Computed values

formula & space group & case & method & remark & result \\
\hline
Li2CdGeSe2Te2 & Fmm2 & (010) in-plane biaxial strain of +2%, no out-of-plane cell relaxation & PET-OMat-S+D3(BJ) (machine-learned potential) & - & energy relative to the unstrained structure 4.755 meV per atom; mean in-plane normal stress in the tension-positive convention 1.352 GPa \\
Sr2CaSe3 & P-3m1 & - & HSE & - & calculated band gap 3.05 eV \\
FrRb2H3 & P-3m1 & - & r²SCAN & - & cell parameter a 4.359 Å; c-axis lattice parameter 10.73 Å; density ρ 3.733 g/cm3; mean NN distance 3.058 Å; average distance from Rb to its 6 nearest neighbors 3.032 Å \\
ordered Mg0.25Zn0.75S0.5Te0.5 & R3m & - & PET-OMAD-S (machine-learned potential) & - & polycrystalline shear modulus in the Voigt-Reuss-Hill approximation 23.09 GPa; Young's modulus (Voigt–Reuss–Hill average) 60.77 GPa; stiffness matrix element C11 92.14 GPa; stiffness matrix element C12 39.46 GPa; stiffness matrix element C13 33.79 GPa; stiffness matrix element C33 96.10 GPa \\
VNi2Al3 & P4/mmm & - & GGA-PBEsol & - & intrinsic resistivity at 300 K 16.0 uOhm cm \\
RuO2 & P4_2/mnm & [100], [001] shear strain component = +1.12% & PET-OMat-S (machine-learned potential) & - & energy relative to the unstrained structure 0.486 meV per atom; shear stress 1.299 GPa \\
SrPt2Hg3 & P6/mmm & using the SrPt2Zn3 cell parameters & r²SCAN & - & mean density of states in a window of roughly ±0.2 eV centred on EF 0.369 states/eV per atom \\
MgHfO3 & Cmcm & - & MACE-MPA-0 (machine-learned potential) & - & volume 11.3 Å³/atom \\
Ba2TaO4 & I4/mmm & at 6 GPa & r²SCAN+D3(BJ) & - & calculated band gap 0.00 eV \\
HfPt2Au & I4/mmm & - & PET-MAD-S 1.6 (machine-learned potential) & - & stiffness matrix element C44 89.94 GPa; ν (Hill average) 0.313; longitudinal wave velocity of the polycrystalline aggregate 3.885 km/s; transverse sound velocity vt of the polycrystalline aggregate 2.028 km/s; Debye temperature from elastic constants 264.2 K \\
ordered Sn0.5Ge0.5O2 & Cmmm & (001) in-plane biaxial strain of +3%, no out-of-plane cell relaxation & GGA-PBEsol & - & energy relative to the unstrained structure 22.81 meV per atom; mean in-plane normal stress in the tension-positive convention 10.58 GPa \\
CaSc2ZrO6 & R3 & - & GGA-PBEsol & - & Debye temperature from elastic constants 593.3 K \\
ordered SrAuP0.5Sb0.5 & Amm2 & - & r²SCAN+D4 & - & volume 25.5 Å³/atom \\
SrCaNI & R3m & - & WC & - & calculated lowest direct band-gap energy E_dir 2.132 eV \\
Li2PbTe3 & Imm2 & - & PET-OMat-S (machine-learned potential) & without LO-TO splitting & highest-frequency Γ mode without LO–TO splitting 321 1/cm \\
Sc2HfRu3Si3 & Amm2 & - & PET-MAD-S 1.6 (machine-learned potential) & - & volume 15.4 Å³/atom \\
Na2Li2TiO4 & C2/m & - & r²SCAN & doubtful & hole eff. mass (directional harmonic avg.) 1.327 m_e \\
HfPb2 & P4/nmm & - & OFR2 & - & mean density of states in a window of roughly ±0.2 eV centred on EF 0.690 states/eV per atom \\
Hf3S & R-3c & - & r²SCAN & without LO-TO splitting & highest-frequency Γ mode without LO–TO splitting 413 1/cm \\
LaSc2LuO6 & P3m1 & - & GGA-PBEsol & - & lowest ω_opt(Γ) (< 0 if imaginary) 68.85 1/cm; average high-frequency dielectric constant 5.031; long-wavelength index of refraction (isotropic average) 2.243; ne − no -0.051 \\
K2LiScI2Br4 & I4/m & (110) in-plane biaxial strain of -0.75% & GGA-PBEsol & without LO-TO splitting & highest-frequency Γ mode without LO–TO splitting 264 1/cm \\
ordered Sc0.5Al0.5N & Pmmm & - & GGA-PBEsol & - & polycrystalline shear modulus in the Voigt-Reuss-Hill approximation 170.6 GPa; Young's modulus (Voigt–Reuss–Hill average) 411.0 GPa; ν (Hill average) 0.204; longitudinal wave velocity of the polycrystalline aggregate 10.42 km/s; transverse sound velocity vt of the polycrystalline aggregate 6.351 km/s \\
Sc2YGaN4 & R3m & on the lattice of Sc2InGaN4 & r²SCAN+D3(BJ) & without LO-TO splitting & highest-frequency Γ mode without LO–TO splitting 689 1/cm \\
Hf4AlAsN2 & P-6m2 & - & HSE & - & calculated band gap 0.00 eV \\